Q: What does LDA give for Li2InAlSe2S2 [#5]?
A: The enthalpy of mixing ΔH_mix from the I-4 end members Li2InAlSe4 and Li2InAlS4 is 3.049 meV atom⁻¹.

Task: estimate the vdW-DF2 result for Li2InAlSeS3 [#1].
Answer: enthalpy of mixing ΔH_mix from the I-4 end members Li2InAlSe4 and Li2InAlS4 3.642 meV atom⁻¹